DFT results

MACE-MPA-0+D3(BJ) (machine-learned potential) run on HfGeSi2O8 in C2 finished: minimum optical phonon frequency ω_min at the Γ point (imaginary modes negative) = 60.08 cm⁻¹
CHGNet 0.3.0 (machine-learned potential) run on KBiZr2O6 in P4/mmm finished: minimum optical phonon frequency ω_min at the Γ point (imaginary modes negative) = -200.5 cm⁻¹
GGA-PBE run on MgZnO2 in P-4m2 finished: minimum optical phonon frequency ω_min at the Γ point (imaginary modes negative) = 181.3 cm⁻¹, relative permittivity εr (electronic contribution, averaged over directions) = 3.770
PET-OMat-S (machine-learned potential) run on Bi2LaO4Cl in P4/mmm, +1.5% [110]/[001] shear strain finished: minimum optical phonon frequency ω_min at the Γ point (imaginary modes negative) = 46.66 cm⁻¹
SevenNet-l3i5 (machine-learned potential) run on Ni2Cu3Rh3 in R-3m finished: minimum optical phonon frequency ω_min at the Γ point (imaginary modes negative) = 46.64 cm⁻¹
PET-OMat-S+D3(BJ) (machine-learned potential) run on MoWS2Se2 in P-6m2, (0001) plane strained biaxially by +1.5% finished: minimum optical phonon frequency ω_min at the Γ point (imaginary modes negative) = 27.15 cm⁻¹
rVV10 run on TiPBr in P-6m2 finished: minimum optical phonon frequency ω_min at the Γ point (imaginary modes negative) = 11.80 cm⁻¹
MACE-MPA-0 (machine-learned potential) run on NbScO4 in P-4m2 finished: minimum optical phonon frequency ω_min at the Γ point (imaginary modes negative) = -130.3 cm⁻¹
GGA-PBE run on LiHF2 in R-3m finished: minimum optical phonon frequency ω_min at the Γ point (imaginary modes negative) = 148.6 cm⁻¹, relative permittivity εr (electronic contribution, averaged over directions) = 1.898, zero-frequency electronic refractive index (directional average) = 1.378, birefringence Δn (ne − no) = 0.099; vs expt.: refractive index 1.319 (at 589 nm, middle principal value)
MACE-MPA-0 (machine-learned potential) run on GeBiSbTe4 in I-4m2 finished: minimum optical phonon frequency ω_min at the Γ point (imaginary modes negative) = -85.74 cm⁻¹
PET-OMat-S+D3(BJ) (machine-learned potential) run on Ga3InTeSe3 in P3m1, +2% strain applied along the [11-20] axis finished: minimum optical phonon frequency ω_min at the Γ point (imaginary modes negative) = 16.20 cm⁻¹
GGA-PBEsol run on GeHgSTe in P4/mmm finished: minimum optical phonon frequency ω_min at the Γ point (imaginary modes negative) = -190.6 cm⁻¹
PET-OMat-S (machine-learned potential) run on NiRh5 in P-6m2 finished: minimum optical phonon frequency ω_min at the Γ point (imaginary modes negative) = 59.22 cm⁻¹
GGA-PBE run on BC2N in Pmm2, (100) plane strained biaxially by -2.25% finished: minimum optical phonon frequency ω_min at the Γ point (imaginary modes negative) = 707.1 cm⁻¹, relative permittivity εr (electronic contribution, averaged over directions) = 5.641
GGA-PBEsol run on GeS, free-standing 2D crystal, εyy = +2.4%, other strain components zero, y in-plane and ⊥ shortest lattice vector finished: minimum optical phonon frequency ω_min at the Γ point (imaginary modes negative) = 86.82 cm⁻¹
PET-OMat-S (machine-learned potential) run on LaNi2Ge2 in I4/mmm, +0.5% uniaxial strain along [001] finished: minimum optical phonon frequency ω_min at the Γ point (imaginary modes negative) = 56.25 cm⁻¹
PET-OMat-S (machine-learned potential) run on SiC7 in P-43m, +2.4% biaxial strain parallel to (001), zero out-of-plane strain finished: minimum optical phonon frequency ω_min at the Γ point (imaginary modes negative) = 522.7 cm⁻¹
LDA run on CdO in P4/nmm finished: minimum optical phonon frequency ω_min at the Γ point (imaginary modes negative) = -211.0 cm⁻¹
GFN1-xTB (tight binding) run on SnSiGe2 in P3m1 finished: minimum optical phonon frequency ω_min at the Γ point (imaginary modes negative) = 40.76 cm⁻¹
PET-OMAD-S+D3(BJ) (machine-learned potential) run on Ga2InSb3 in I-4m2, (100) plane strained biaxially by -1.2% finished: minimum optical phonon frequency ω_min at the Γ point (imaginary modes negative) = 36.64 cm⁻¹
PET-OMat-S+D3(BJ) (machine-learned potential) run on GeS2 in I-42d (remark: doubtful: it relaxed to a cell whose proportions differ from the given one's by over 8%) finished: minimum optical phonon frequency ω_min at the Γ point (imaginary modes negative) = 98.75 cm⁻¹
PET-OMAD-S+D3(BJ) (machine-learned potential) run on Ag2CO3 in P21/m, +4.5% biaxial strain in the (100) plane finished: minimum optical phonon frequency ω_min at the Γ point (imaginary modes negative) = 24.49 cm⁻¹
PET-OMAD-S (machine-learned potential) run on Ba2SbI in P4/mmm finished: minimum optical phonon frequency ω_min at the Γ point (imaginary modes negative) = 28.57 cm⁻¹
PBE+D3(BJ) run on α-LiAlO2 in R-3m, +1% uniaxial strain along [0001] finished: minimum optical phonon frequency ω_min at the Γ point (imaginary modes negative) = 265.3 cm⁻¹